PbGa$_2$O$_4$ (Ama2) by BSE on r2SCAN → O K-edge XLD 1.78 Mb, BSE core-exciton binding energy of the first O K-edge peak 0.1 eV
BaBPO5 (P3221) by BSE on r2SCAN → O K-edge XLD 1.26 Mb, BSE core-exciton binding energy of the first O K-edge peak 0.7 eV
YSc3O6 (P21/m) by BSE on r2SCAN → O K-edge XLD 1.30 Mb, BSE core-exciton binding energy of the first O K-edge peak -2.7 eV
Rb$_2$Li$_2$GeO$_4$ (P-1) by BSE on r2SCAN → O K-edge XLD 3.59 Mb, BSE core-exciton binding energy of the first O K-edge peak 1.9 eV